We ran rev-vdW-DF2 on a sheet of InSb2Te4 (R-3m) (1 layer) and found that its WF is 4.85 eV.